Computed values

crystal, case, functional, remark, quadrupole coupling C_Q of ¹⁷O [MHz]
InGaZnO4 in the amorphous state, "O atom (bonded to 1 In and 3 Zn; 3.30 Å from the defect) at interstitial H (charge -1; as a hydroxyl; nearest metals Zn at 2.4 Å, Zn at 2.6 Å, In at 2.8 Å, In at 2.8 Å and In at 2.9 Å)", LAK on r2SCAN geometries, "such values missed their lab check; a learned potential made the glass; it may ionize in a larger cell; metals trap two of the electrons, and in HSE06 such forms are almost never as stable as charge +1", -1.47